Relaxed structures from a DFT study of Ag on Cd's site in Mg3CdTe4 (P-43m)

They can include metastable forms and reference structures, such as a clean host or a free molecule. Learned potentials proposed many of the starting structures, and made any amorphous part.

A periodic cell (1 Ag, 5 Cd, 18 Mg and 24 Te atoms, charge -1), relaxed in r2SCAN+rVV10:
48
Lattice="6.4584 -6.4584 6.4584 6.4584 -6.4584 -6.4584 6.4584 12.9167 0" pbc="T T T"
Ag 12.921 6.449 -6.45
Te 8.059 -4.847 -4.846
Te 11.282 -1.632 -4.833
Te 8.089 1.632 -4.828
Te 11.309 4.846 -4.844
Mg 9.647 -6.429 -3.252
Mg 6.485 -3.251 -3.252
Mg 12.891 3.257 -3.253
Mg 9.725 6.434 -3.252
Mg 12.91 -3.222 -3.224
Mg 9.69 0.001 -3.229
Mg 6.457 3.222 -3.223
Te 4.822 -4.814 -1.634
Te 11.282 -4.828 -1.631
Te 8.091 -1.626 -1.629
Te 14.566 -1.64 -1.643
Te 4.8 1.638 -1.643
Te 11.287 1.631 -1.628
Te 8.09 4.828 -1.636
Te 14.554 4.815 -1.632
Mg 9.72 -9.718 -0.035
Cd 6.458 -6.457 -0.008
Cd 12.914 -6.48 0.002
Mg 9.681 -3.235 0.002
Mg 16.175 -3.199 0.035
Cd 6.43 0.002 -0.001
Cd 12.943 0.001 0
Mg 3.192 3.199 0.035
Mg 9.692 3.238 0
Cd 6.461 6.478 -0.002
Mg 9.656 9.717 -0.036
Te 11.275 -8.099 1.64
Te 8.088 -4.818 1.643
Te 4.804 -1.63 1.638
Te 11.286 -1.635 1.633
Te 8.085 1.639 1.632
Te 14.565 1.635 1.64
Te 11.277 4.828 1.642
Te 8.096 8.102 1.638
Mg 9.649 -6.501 3.248
Mg 6.409 -3.251 3.249
Mg 9.683 -0.001 3.231
Mg 12.95 3.252 3.245
Mg 9.717 6.505 3.254
Te 8.094 -1.646 4.814
Te 11.272 1.643 4.815
Te 14.514 4.847 4.847
Te 4.862 -4.856 4.857

A periodic cell (1 Ag, 5 Cd, 18 Mg and 24 Te atoms, charge +1), relaxed in r2SCAN+rVV10:
48
Lattice="6.4584 -6.4584 6.4584 6.4584 -6.4584 -6.4584 6.4584 12.9167 0" pbc="T T T"
Te 8.106 -4.817 -5.056
Te 11.259 4.811 -5.063
Te 11.321 -1.605 -4.829
Mg 9.652 -6.495 -3.36
Mg 6.449 -3.261 -3.357
Mg 12.898 3.24 -3.363
Mg 9.704 6.468 -3.366
Mg 9.673 -0.009 -3.246
Te 11.19 -4.855 -1.698
Te 8.094 -1.716 -1.696
Te 11.259 1.693 -1.697
Te 8.165 4.835 -1.698
Te 14.478 4.857 -1.727
Te 11.333 8.032 -1.726
Te 14.472 -1.651 -1.614
Te 4.884 1.633 -1.613
Te 17.669 1.69 -1.409
Te 8.147 11.216 -1.411
Mg 16.042 -3.325 -0.061
Mg 3.325 3.315 -0.062
Cd 12.832 -6.455 -0.031
Mg 9.644 -3.285 0.016
Cd 6.507 -0.063 -0.015
Cd 12.839 0.037 -0.018
Mg 9.704 3.258 0.012
Cd 6.535 6.434 -0.02
Cd 12.903 6.441 0.023
Mg 3.374 -3.375 0.051
Mg 15.98 3.354 0.065
Te 14.492 -4.866 1.624
Te 11.253 -1.657 1.603
Te 8.095 1.637 1.605
Te 11.201 -8.051 1.672
Te 8.064 -4.871 1.7
Te 4.889 -1.709 1.666
Te 14.459 1.682 1.665
Te 11.284 4.843 1.704
Te 8.16 8.04 1.674
Mg 12.922 -3.212 3.213
Mg 9.679 -0.007 3.194
Mg 6.43 3.195 3.213
Mg 9.659 -6.439 3.363
Mg 6.483 -3.28 3.351
Mg 12.872 3.256 3.353
Mg 9.701 6.42 3.365
Te 8.087 -1.597 4.839
Te 11.276 1.574 4.847
Ag 6.458 -6.455 6.361

A periodic cell (1 Ag, 5 Cd, 18 Mg and 24 Te atoms, charge +1, net moment 2 μB), relaxed in r2SCAN+rVV10:
48
Lattice="6.4584 -6.4584 6.4584 6.4584 -6.4584 -6.4584 6.4584 12.9167 0" pbc="T T T"
Te 8.055 -4.885 -4.916
Te 11.307 4.895 -4.917
Te 11.28 -1.641 -4.827
Te 8.086 1.643 -4.829
Mg 9.685 -6.492 -3.271
Mg 6.438 -3.25 -3.284
Mg 12.929 3.255 -3.288
Mg 9.682 6.494 -3.268
Mg 9.685 0.003 -3.239
Te 4.853 -4.849 -1.657
Te 11.239 -4.833 -1.655
Te 8.098 -1.673 -1.67
Te 11.279 1.676 -1.67
Te 8.13 4.83 -1.654
Te 14.519 4.846 -1.66
Te 14.513 -1.631 -1.624
Te 4.859 1.629 -1.619
Te 1.675 -1.644 -1.513
Te 17.698 1.645 -1.505
Cd 12.89 -6.442 -0.011
Mg 3.301 -3.293 0.021
Mg 9.669 -3.248 0.015
Mg 16.123 -3.232 -0.033
Cd 6.486 -0.035 0
Cd 12.888 0.03 -0.003
Mg 3.248 3.234 -0.035
Mg 9.703 3.248 0.014
Mg 16.072 3.293 0.028
Cd 6.485 6.439 -0.007
Cd 12.916 6.457 0.021
Te 11.257 -8.07 1.646
Te 11.275 -1.633 1.626
Te 8.096 1.636 1.627
Te 8.114 8.076 1.646
Te 8.085 -4.842 1.677
Te 4.858 -1.675 1.656
Te 14.508 1.674 1.655
Te 11.285 4.843 1.677
Mg 12.919 -3.214 3.226
Mg 9.686 0.002 3.222
Mg 6.448 3.215 3.226
Mg 9.689 -6.449 3.283
Mg 6.468 -3.265 3.297
Mg 12.903 3.264 3.296
Mg 9.686 6.453 3.284
Te 8.09 -1.619 4.84
Te 11.284 1.621 4.844
Ag 12.919 6.454 6.34

A periodic cell (1 Ag, 5 Cd, 18 Mg and 24 Te atoms, charge +3), relaxed in r2SCAN+rVV10:
48
Lattice="6.4584 -6.4584 6.4584 6.4584 -6.4584 -6.4584 6.4584 12.9167 0" pbc="T T T"
Te 7.488 -5.423 -4.832
Te 11.286 -1.651 -4.789
Te 8.082 1.643 -4.783
Te 11.912 5.453 -4.831
Mg 9.658 -6.545 -3.204
Mg 6.38 -3.271 -3.189
Mg 9.688 -0.001 -3.222
Mg 12.999 3.26 -3.2
Mg 9.72 6.553 -3.212
Te 11.215 -4.84 -1.676
Te 8.105 -1.702 -1.694
Te 11.276 1.699 -1.698
Te 8.168 4.834 -1.688
Te 1.796 -1.784 -1.636
Te 14.445 -1.576 -1.624
Te 4.93 1.568 -1.61
Te 17.559 1.799 -1.638
Te 14.492 4.879 -1.553
Te 11.339 8.031 -1.543
Mg 15.811 -3.551 -0.366
Mg 3.548 3.534 -0.359
Cd 12.843 -6.378 0.043
Mg 9.674 -3.246 -0.003
Cd 6.577 -0.067 0.04
Cd 12.799 0.05 0.029
Mg 9.702 3.238 -0.008
Cd 6.538 6.359 0.04
Mg 9.593 -9.58 0.133
Mg 9.781 9.581 0.115
Cd 12.916 6.447 0.176
Te 11.249 -1.649 1.636
Te 8.126 1.647 1.635
Te 11.283 -8.074 1.686
Te 8.112 -4.802 1.7
Te 4.842 -1.636 1.655
Te 14.516 1.63 1.651
Te 11.257 4.793 1.704
Te 8.092 8.073 1.671
Mg 12.919 -3.185 3.228
Mg 9.688 0 3.219
Mg 6.448 3.177 3.221
Mg 9.712 -6.404 3.267
Mg 6.495 -3.213 3.262
Mg 12.88 3.207 3.266
Mg 9.665 6.408 3.262
Te 8.021 -1.558 4.857
Te 11.356 1.551 4.864
Ag 6.456 -6.446 5.558

A periodic cell (1 Ag, 5 Cd, 18 Mg and 24 Te atoms, net moment 1 μB), relaxed in r2SCAN+rVV10:
48
Lattice="6.4584 -6.4584 6.4584 6.4584 -6.4584 -6.4584 6.4584 12.9167 0" pbc="T T T"
Te 8.081 -4.828 -4.969
Te 11.266 4.814 -4.968
Te 11.31 -1.612 -4.826
Te 8.042 1.594 -4.829
Mg 9.643 -6.468 -3.326
Mg 6.461 -3.262 -3.318
Mg 12.892 3.245 -3.321
Mg 9.708 6.45 -3.324
Mg 9.676 -0.008 -3.236
Te 11.223 -4.851 -1.674
Te 8.087 -1.682 -1.669
Te 11.27 1.662 -1.67
Te 8.131 4.83 -1.673
Te 14.508 4.837 -1.696
Te 11.308 8.056 -1.693
Te 14.515 -1.655 -1.626
Te 4.842 1.636 -1.623
Te 17.714 1.645 -1.505
Te 8.104 11.255 -1.512
Cd 12.854 -6.48 -0.02
Mg 3.295 -3.295 -0.004
Mg 9.656 -3.27 0.005
Mg 16.088 -3.291 -0.013
Cd 6.473 -0.034 -0.013
Cd 12.879 0.009 -0.015
Mg 9.699 3.248 0.006
Mg 3.268 3.271 -0.012
Mg 16.061 3.275 0.004
Cd 12.906 6.444 0.001
Cd 6.505 6.456 -0.015
Te 4.852 -1.678 1.646
Te 11.262 -1.655 1.615
Te 8.089 1.635 1.616
Te 14.498 1.656 1.643
Te 11.22 -8.084 1.652
Te 8.071 -4.852 1.67
Te 11.282 4.831 1.672
Te 8.137 8.069 1.653
Mg 12.916 -3.226 3.224
Mg 9.68 -0.006 3.208
Mg 6.438 3.208 3.224
Mg 9.655 -6.467 3.31
Mg 6.45 -3.27 3.301
Mg 12.91 3.25 3.301
Mg 9.704 6.45 3.311
Te 8.09 -1.622 4.826
Te 11.272 1.604 4.83
Ag 12.909 6.445 6.421

A periodic cell (1 Ag, 5 Cd, 18 Mg and 24 Te atoms, charge +2, net moment 1 μB), relaxed in r2SCAN+rVV10:
48
Lattice="6.4584 -6.4584 6.4584 6.4584 -6.4584 -6.4584 6.4584 12.9167 0" pbc="T T T"
Te 7.501 -5.416 -4.752
Te 11.294 -1.643 -4.803
Te 8.074 1.63 -4.795
Te 11.927 5.474 -4.752
Mg 9.627 -6.569 -3.159
Mg 6.361 -3.294 -3.155
Mg 9.691 -0.003 -3.224
Mg 13.026 3.293 -3.164
Mg 9.749 6.581 -3.168
Te 11.217 -4.839 -1.673
Te 8.106 -1.695 -1.694
Te 14.465 -1.593 -1.656
Te 11.277 1.697 -1.702
Te 17.586 1.772 -1.678
Te 8.167 4.837 -1.683
Te 8.23 11.14 -1.679
Te 4.91 1.586 -1.647
Te 4.832 -4.828 -1.472
Te 14.544 4.826 -1.473
Mg 15.824 -3.547 -0.358
Mg 3.524 3.517 -0.345
Cd 12.843 -6.413 0.022
Mg 9.668 -3.25 -0.003
Cd 6.551 -0.047 0.005
Cd 12.823 0.034 -0.005
Mg 9.707 3.242 -0.007
Cd 6.531 6.397 0.015
Mg 3.26 -3.246 0.137
Mg 16.113 3.244 0.146
Cd 12.913 6.453 0.145
Te 11.256 -1.648 1.616
Te 8.118 1.645 1.617
Te 11.307 -8.093 1.684
Te 8.109 -4.801 1.692
Te 4.839 -1.585 1.661
Te 14.523 1.579 1.653
Te 11.26 4.793 1.691
Te 8.063 8.091 1.671
Mg 9.702 -6.437 3.241
Mg 6.461 -3.213 3.233
Mg 12.925 -3.175 3.217
Mg 9.686 -0.003 3.194
Mg 6.446 3.171 3.213
Mg 12.91 3.204 3.231
Mg 9.668 6.436 3.232
Te 8.03 -1.569 4.826
Te 11.342 1.56 4.828
Ag 12.909 6.456 5.634

A periodic cell (1 Ag, 5 Cd, 18 Mg and 24 Te atoms, charge +2, net moment 3 μB), relaxed in r2SCAN+rVV10:
48
Lattice="6.4584 -6.4584 6.4584 6.4584 -6.4584 -6.4584 6.4584 12.9167 0" pbc="T T T"
Te 8.088 -4.861 -4.901
Te 11.282 4.863 -4.899
Te 11.284 -1.645 -4.829
Te 8.087 1.642 -4.829
Mg 6.429 -3.229 -3.257
Mg 9.688 0.001 -3.257
Mg 12.941 3.227 -3.257
Mg 9.706 -6.498 -3.237
Mg 9.665 6.498 -3.234
Te 4.831 -4.824 -1.65
Te 11.253 -4.825 -1.655
Te 8.107 -1.662 -1.678
Te 11.276 1.656 -1.677
Te 8.119 4.815 -1.656
Te 14.544 4.821 -1.654
Te 1.623 -1.597 -1.587
Te 14.512 -1.628 -1.633
Te 4.866 1.62 -1.624
Te 17.746 1.597 -1.587
Mg 16.105 -3.255 -0.056
Mg 3.271 3.252 -0.06
Cd 12.902 -6.434 -0.018
Mg 3.263 -3.257 0.026
Mg 9.689 -3.222 -0.004
Cd 6.489 -0.044 -0.013
Cd 12.889 0.031 -0.015
Mg 9.688 3.215 -0.01
Mg 16.114 3.256 0.027
Cd 6.48 6.427 -0.015
Cd 12.918 6.455 -0.006
Te 11.267 -8.072 1.634
Te 8.09 -4.829 1.625
Te 11.282 -1.622 1.626
Te 8.095 1.621 1.627
Te 11.281 4.826 1.622
Te 8.106 8.075 1.633
Te 4.852 -1.668 1.653
Te 14.519 1.667 1.651
Mg 9.7 -6.405 3.228
Mg 12.916 -3.215 3.211
Mg 9.689 -0.002 3.219
Mg 6.451 3.209 3.209
Mg 9.676 6.404 3.226
Mg 6.516 -3.242 3.253
Mg 12.854 3.238 3.253
Te 8.091 -1.615 4.837
Te 11.285 1.611 4.842
Ag 6.458 -6.459 6.454

A periodic cell (1 Ag, 5 Cd, 18 Mg and 24 Te atoms, charge +2, net moment 1 μB), relaxed in r2SCAN+rVV10:
48
Lattice="6.4584 -6.4584 6.4584 6.4584 -6.4584 -6.4584 6.4584 12.9167 0" pbc="T T T"
Te 8.08 -4.829 -5.035
Te 11.266 4.816 -5.034
Te 11.305 -1.617 -4.829
Mg 9.663 -6.499 -3.345
Mg 6.431 -3.246 -3.339
Mg 12.919 3.224 -3.342
Mg 9.689 6.475 -3.341
Mg 9.674 -0.007 -3.25
Te 11.197 -4.849 -1.691
Te 8.09 -1.703 -1.687
Te 11.267 1.682 -1.689
Te 8.157 4.826 -1.686
Te 14.483 4.858 -1.718
Te 11.332 8.031 -1.714
Te 14.484 -1.644 -1.618
Te 4.875 1.626 -1.611
Te 17.679 1.68 -1.398
Te 8.136 11.223 -1.404
Mg 16.044 -3.328 -0.083
Mg 3.312 3.31 -0.081
Cd 12.836 -6.451 -0.034
Mg 9.651 -3.273 0.004
Cd 6.5 -0.055 -0.015
Cd 12.853 0.03 -0.018
Mg 9.706 3.249 0.004
Cd 6.526 6.426 -0.022
Cd 12.908 6.442 0.012
Mg 9.825 9.546 0.043
Mg 15.993 3.352 0.056
Te 14.501 -4.856 1.626
Te 11.259 -1.654 1.609
Te 8.094 1.638 1.61
Te 11.206 -8.045 1.67
Te 8.061 -4.866 1.693
Te 4.879 -1.701 1.66
Te 14.472 1.676 1.66
Te 11.293 4.843 1.697
Te 8.154 8.037 1.667
Mg 12.915 -3.215 3.211
Mg 9.68 -0.006 3.191
Mg 6.437 3.2 3.209
Mg 9.655 -6.433 3.341
Mg 6.482 -3.271 3.328
Mg 12.876 3.249 3.33
Mg 9.707 6.421 3.341
Te 8.079 -1.595 4.839
Te 11.285 1.575 4.848
Ag 12.907 6.447 6.378

A periodic cell (1 Ag, 11 Cd, 36 Mg and 48 Te atoms, charge -1), relaxed in r2SCAN+rVV10:
96
Lattice="6.4584 12.9167 6.4584 6.4584 6.4584 -12.9167 -6.4584 12.9167 -6.4584" pbc="T T T"
Te 1.614 20.988 -17.758
Mg 3.194 19.4 -16.177
Mg 3.233 25.825 -16.139
Te 4.822 14.548 -14.551
Te 1.635 17.734 -14.555
Te 4.816 27.473 -14.556
Mg 3.224 16.147 -12.92
Cd -0.001 19.375 -12.935
Mg 3.229 22.605 -12.922
Te 4.821 11.271 -11.28
Te 8.094 14.545 -11.279
Te 1.637 14.551 -11.277
Te -1.633 17.741 -11.287
Te 4.827 17.735 -11.28
Te 1.635 21.008 -11.281
Te 4.826 24.196 -11.284
Mg 6.486 9.653 -9.717
Mg 3.232 12.905 -9.691
Mg -0.01 16.138 -9.685
Mg 6.468 16.148 -9.679
Mg 3.232 19.373 -9.686
Mg 0.003 22.606 -9.685
Mg 6.466 22.605 -9.685
Mg 3.235 25.836 -9.686
Mg 6.428 29.087 -9.718
Te 4.817 8.093 -8.101
Te 1.628 11.283 -8.089
Te 8.083 11.28 -8.091
Te -1.648 14.55 -8.098
Te 4.819 14.553 -8.094
Te 1.633 17.738 -8.094
Te 8.1 17.736 -8.088
Te 4.824 21.01 -8.091
Te 1.636 24.201 -8.089
Te 8.094 24.196 -8.085
Te 4.827 27.468 -8.092
Mg 3.229 9.68 -6.463
Ag -6.458 12.912 -6.457
Cd -0.021 12.918 -6.459
Cd 6.464 12.92 -6.455
Mg 3.23 16.148 -6.453
Cd 0 19.377 -6.451
Cd 6.478 19.379 -6.454
Mg 9.719 22.568 -6.489
Cd 6.457 25.83 -6.46
Mg -3.262 16.111 -6.427
Mg 9.72 16.172 -6.424
Mg 3.231 22.605 -6.448
Te 1.636 8.092 -4.818
Te -1.644 11.278 -4.824
Te 4.821 11.28 -4.824
Te 1.634 14.549 -4.822
Te 8.094 14.55 -4.821
Te -1.637 17.738 -4.831
Te 4.826 17.744 -4.822
Te 11.303 17.756 -4.842
Te 1.633 21.008 -4.821
Te 8.103 21.011 -4.816
Te 4.827 24.201 -4.822
Mg 9.717 19.337 -3.258
Mg 3.222 6.446 -3.225
Mg -0.01 9.689 -3.234
Mg 3.228 12.914 -3.225
Mg -0.009 16.146 -3.229
Mg 6.466 16.148 -3.226
Mg 3.227 19.377 -3.223
Mg 0.029 22.631 -3.197
Mg 6.456 22.596 -3.232
Mg 3.196 25.796 -3.201
Te 1.634 4.811 -1.635
Te 4.82 8.093 -1.639
Te 1.633 11.276 -1.632
Te -1.64 14.547 -1.639
Te 4.824 14.551 -1.634
Te 1.63 17.737 -1.631
Te 8.093 17.743 -1.63
Te 4.821 21.011 -1.631
Te 1.613 24.214 -1.615
Cd -0.001 6.442 0.001
Mg 3.234 9.688 0.01
Cd 0.001 12.928 0.002
Cd 6.46 12.92 0.019
Mg 3.23 16.146 0.009
Mg 9.683 16.139 -0.002
Cd 0 19.395 0.001
Cd 6.453 19.374 -0.002
Mg 3.195 22.631 -0.03
Te 4.825 11.278 1.639
Te 1.64 14.546 1.641
Te 8.098 14.553 1.643
Te 4.83 17.738 1.636
Te 1.64 21.013 1.641
Mg 3.225 19.366 3.226
Mg 3.262 12.939 3.263
Mg 6.427 16.11 3.259
Te 4.843 14.527 4.843

A periodic cell (1 Ag, 11 Cd, 36 Mg and 48 Te atoms, net moment 1 μB), relaxed in r2SCAN+rVV10:
96
Lattice="6.4584 12.9167 6.4584 6.4584 6.4584 -12.9167 -6.4584 12.9167 -6.4584" pbc="T T T"
Te 1.621 17.747 -14.604
Mg 3.213 16.161 -12.953
Mg 3.199 9.714 -12.895
Cd 0.004 19.369 -12.946
Mg 3.225 22.586 -12.941
Te 4.822 11.3 -11.282
Te 1.637 14.562 -11.299
Te -1.631 17.745 -11.296
Te 4.807 17.744 -11.307
Te 1.627 21.003 -11.297
Te 8.095 21.003 -11.274
Te 4.815 24.179 -11.297
Te 8.087 27.433 -11.271
Mg 6.477 9.655 -9.758
Mg 3.228 12.929 -9.695
Mg 0.007 16.155 -9.702
Mg 6.445 16.152 -9.714
Mg 3.224 19.375 -9.7
Mg 0.004 22.603 -9.698
Mg 6.452 22.598 -9.69
Mg 3.224 25.82 -9.703
Mg 9.686 25.815 -9.674
Mg 6.433 29.076 -9.743
Mg -3.257 12.907 -9.628
Mg 9.702 19.402 -9.639
Te 4.836 8.077 -8.139
Te 1.643 11.28 -8.106
Te 8.089 11.256 -8.128
Te -1.613 14.557 -8.105
Te 4.824 14.559 -8.104
Te 1.636 17.747 -8.093
Te 8.068 17.738 -8.113
Te 4.81 21.01 -8.095
Te 1.629 24.201 -8.093
Te 8.059 24.207 -8.081
Te 4.8 27.484 -8.116
Te 11.268 21.014 -8.009
Mg 3.244 9.669 -6.488
Cd 0.01 12.915 -6.467
Cd 6.454 12.897 -6.488
Mg 3.228 16.144 -6.463
Mg 9.653 16.114 -6.502
Mg -3.203 16.171 -6.484
Cd 0.013 19.397 -6.455
Cd 6.45 19.373 -6.465
Mg 3.223 22.607 -6.456
Cd 6.429 25.857 -6.46
Mg -3.198 9.639 -6.417
Mg 3.217 29.046 -6.439
Te -4.811 14.546 -4.931
Te 11.281 17.719 -4.94
Te 1.647 8.091 -4.836
Te -1.604 11.267 -4.824
Te 4.823 11.271 -4.841
Te 1.642 14.546 -4.827
Te 8.081 14.529 -4.841
Te -1.613 17.749 -4.839
Te 4.819 17.735 -4.826
Te 1.64 21.03 -4.797
Te 8.072 21.01 -4.815
Te 4.8 24.208 -4.804
Mg -3.251 12.924 -3.306
Mg -3.229 19.36 -3.252
Mg 9.715 19.351 -3.291
Mg -0.018 3.203 -3.169
Mg 3.241 6.464 -3.235
Mg 0.025 9.684 -3.221
Mg 3.237 12.908 -3.236
Mg -0.007 16.133 -3.24
Mg 6.457 16.132 -3.24
Mg 3.22 19.358 -3.224
Mg 0.013 22.627 -3.175
Mg 6.444 22.601 -3.216
Te -1.651 14.535 -1.665
Te 8.117 17.722 -1.658
Te -1.642 20.986 -1.652
Te 1.64 4.841 -1.645
Te -1.637 8.098 -1.647
Te 4.827 8.106 -1.634
Te 1.653 11.283 -1.624
Te 4.826 14.544 -1.634
Te 1.627 17.718 -1.634
Te 4.83 20.975 -1.628
Te 1.645 24.178 -1.524
Cd 0.003 6.469 -0.005
Mg 3.252 9.704 0.023
Cd -0.004 12.927 -0.014
Cd 6.458 12.914 0.013
Mg 3.227 16.133 0.004
Cd 6.478 19.345 0.006
Cd -0.007 19.361 -0.007
Te 1.642 8.1 1.633
Te 4.831 17.713 1.65
Te 4.838 11.299 1.676
Te 8.079 14.539 1.669
Ag 6.455 12.921 6.437

The host's own cell (Mg3CdTe4), relaxed in HSE06 with the lattice held:
{"group": "P-43m", "cell": {"a": 6.458}, "sites": [["Cd", "1a", 0, 0, 0], ["Mg", "3c", 0, 0.5, 0.5], ["Te", "4e", 0.2531, 0.2531, 0.2531]]}

A periodic cell (1 Ag, 5 Cd, 18 Mg and 24 Te atoms, net moment 1 μB), relaxed in HSE06:
48
Lattice="6.4584 -6.4584 6.4584 6.4584 -6.4584 -6.4584 6.4584 12.9167 0" pbc="T T T"
Te 8.093 -4.812 -4.958
Te 11.252 4.801 -4.958
Te 11.307 -1.611 -4.827
Te 8.046 1.593 -4.83
Mg 9.649 -6.47 -3.322
Mg 6.455 -3.256 -3.311
Mg 12.897 3.24 -3.316
Mg 9.701 6.453 -3.318
Mg 9.676 -0.008 -3.234
Te 11.229 -4.852 -1.673
Te 8.083 -1.679 -1.666
Te 11.273 1.66 -1.667
Te 8.126 4.831 -1.672
Te 14.508 4.84 -1.693
Te 11.308 8.053 -1.69
Te 14.509 -1.655 -1.628
Te 4.847 1.634 -1.625
Te 17.7 1.656 -1.512
Te 8.117 11.242 -1.522
Cd 12.856 -6.477 -0.019
Mg 3.298 -3.3 0.003
Mg 9.657 -3.267 0.003
Mg 16.084 -3.295 -0.023
Cd 6.473 -0.034 -0.013
Cd 12.881 0.01 -0.015
Mg 9.697 3.246 0.004
Mg 3.272 3.276 -0.022
Mg 16.056 3.281 0.013
Cd 12.907 6.445 0
Cd 6.503 6.455 -0.014
Te 11.224 -8.079 1.65
Te 4.856 -1.677 1.645
Te 11.263 -1.65 1.614
Te 8.09 1.631 1.614
Te 14.495 1.654 1.642
Te 8.07 -4.853 1.668
Te 11.285 4.831 1.67
Te 8.134 8.064 1.651
Mg 12.916 -3.226 3.22
Mg 9.68 -0.007 3.208
Mg 6.438 3.207 3.219
Mg 9.659 -6.464 3.305
Mg 6.455 -3.266 3.298
Mg 12.906 3.245 3.299
Mg 9.699 6.444 3.306
Te 8.086 -1.617 4.827
Te 11.274 1.598 4.83
Ag 12.91 6.444 6.424

A periodic cell (1 Ag, 5 Cd, 18 Mg and 24 Te atoms, charge -1), relaxed in HSE06:
48
Lattice="6.4584 -6.4584 6.4584 6.4584 -6.4584 -6.4584 6.4584 12.9167 0" pbc="T T T"
Ag 12.92 6.451 -6.451
Te 8.077 -4.83 -4.828
Te 11.283 -1.626 -4.83
Te 8.088 1.627 -4.828
Te 11.292 4.831 -4.828
Mg 9.653 -6.431 -3.249
Mg 6.48 -3.25 -3.248
Mg 12.911 -3.223 -3.225
Mg 9.688 0.002 -3.224
Mg 6.457 3.223 -3.224
Mg 12.893 3.255 -3.248
Mg 9.719 6.435 -3.25
Te 8.093 -8.094 -1.629
Te 4.824 -4.822 -1.63
Te 11.285 -4.828 -1.629
Te 8.087 -1.625 -1.626
Te 14.561 -1.638 -1.641
Te 4.809 1.638 -1.64
Te 11.288 1.628 -1.624
Te 8.087 4.829 -1.632
Mg 9.713 -9.714 -0.031
Cd 6.458 -6.459 -0.007
Cd 12.914 -6.479 0
Mg 3.202 -3.204 -0.033
Mg 9.681 -3.233 0.001
Mg 16.171 -3.204 0.033
Cd 6.433 0.002 -0.002
Cd 12.941 -0.001 -0.001
Mg 3.197 3.204 0.033
Mg 9.69 3.236 0
Cd 6.46 6.478 -0.003
Te 11.28 -8.095 1.635
Te 8.088 -4.82 1.637
Te 4.812 -1.627 1.634
Te 11.285 -1.632 1.631
Te 8.085 1.635 1.63
Te 14.557 1.63 1.635
Te 11.279 4.826 1.637
Te 8.09 8.098 1.634
Mg 9.655 -6.495 3.245
Mg 6.413 -3.25 3.245
Mg 9.683 0 3.232
Mg 12.949 3.25 3.242
Mg 9.712 6.499 3.247
Te 4.84 -4.839 4.838
Te 8.092 -1.642 4.816
Te 11.276 1.641 4.817
Te 14.533 4.833 4.831

A periodic cell (1 Ag, 5 Cd, 18 Mg and 24 Te atoms, net moment 1 μB), relaxed in HSE06:
48
Lattice="6.4584 -6.4584 6.4584 6.4584 -6.4584 -6.4584 6.4584 12.9167 0" pbc="T T T"
Te 11.241 4.857 -4.963
Te 8.102 -4.794 -4.891
Te 11.306 -1.601 -4.825
Te 8.073 1.627 -4.824
Mg 9.672 -6.436 -3.286
Mg 6.488 -3.228 -3.27
Mg 12.929 3.282 -3.323
Mg 9.693 6.502 -3.288
Mg 9.686 0.009 -3.228
Te 8.078 -8.069 -1.673
Te 4.863 -4.84 -1.668
Te 11.289 1.695 -1.688
Te 8.128 4.844 -1.67
Te 11.254 -4.831 -1.639
Te 8.098 -1.637 -1.631
Te 14.501 -1.644 -1.64
Te 4.843 1.631 -1.613
Te 17.688 1.604 -1.501
Te 8.1 11.24 -1.543
Cd 12.886 -6.461 -0.002
Mg 3.29 -3.266 -0.002
Mg 16.093 -3.271 -0.048
Mg 9.667 -3.244 0.02
Ag 0.049 0.01 -0.002
Cd 6.458 -0.03 0.024
Cd 12.885 0.031 -0.03
Mg 9.695 3.246 -0.003
Mg 3.265 3.258 0.007
Mg 16.087 3.282 0.032
Cd 6.497 6.462 -0.009
Cd 12.92 6.453 0.005
Te 11.279 -1.628 1.62
Te 8.096 1.638 1.625
Te 14.496 1.662 1.633
Te 8.134 8.082 1.644
Te 11.259 -8.074 1.658
Te 8.085 -4.85 1.676
Te 4.851 -1.681 1.683
Te 11.285 4.831 1.654
Mg 12.913 -3.221 3.231
Mg 9.677 -0.01 3.219
Mg 6.432 3.212 3.216
Mg 9.665 -6.48 3.308
Mg 6.467 -3.287 3.32
Mg 12.911 3.251 3.286
Mg 9.687 6.432 3.277
Te 8.091 -1.627 4.842
Te 11.278 1.607 4.827

A periodic cell (1 Ag, 5 Cd, 18 Mg and 24 Te atoms, charge +1, net moment 2 μB), relaxed in HSE06:
48
Lattice="6.4584 -6.4584 6.4584 6.4584 -6.4584 -6.4584 6.4584 12.9167 0" pbc="T T T"
Te 8.075 -4.879 -4.893
Te 11.285 4.893 -4.893
Te 11.272 -1.647 -4.826
Te 8.095 1.65 -4.827
Mg 6.414 -3.236 -3.267
Mg 12.953 3.243 -3.272
Mg 9.706 -6.516 -3.25
Mg 9.685 0.003 -3.236
Mg 9.659 6.518 -3.245
Te 11.24 -4.83 -1.659
Te 8.097 -1.678 -1.674
Te 11.277 1.681 -1.675
Te 8.128 4.828 -1.656
Te 14.519 4.851 -1.652
Te 4.855 -4.853 -1.649
Te 14.503 -1.625 -1.629
Te 4.869 1.623 -1.623
Te 1.705 -1.652 -1.525
Te 17.669 1.653 -1.513
Mg 16.111 -3.24 -0.059
Mg 3.26 3.243 -0.061
Cd 12.897 -6.433 -0.013
Mg 3.308 -3.301 0.034
Mg 9.671 -3.246 0.016
Cd 6.491 -0.036 -0.001
Cd 12.882 0.031 -0.004
Mg 9.701 3.245 0.016
Mg 16.062 3.303 0.043
Cd 6.478 6.432 -0.009
Cd 12.916 6.456 0.03
Te 11.262 -8.06 1.639
Te 11.273 -1.627 1.623
Te 8.098 1.63 1.624
Te 8.111 8.066 1.639
Te 8.085 -4.84 1.672
Te 4.869 -1.68 1.656
Te 14.498 1.678 1.654
Te 11.286 4.841 1.673
Mg 12.917 -3.211 3.223
Mg 9.687 0.003 3.222
Mg 6.449 3.211 3.221
Mg 9.698 -6.438 3.272
Mg 6.479 -3.262 3.296
Mg 12.894 3.261 3.296
Mg 9.676 6.439 3.273
Te 8.086 -1.614 4.839
Te 11.288 1.615 4.844
Ag 12.92 6.451 6.313
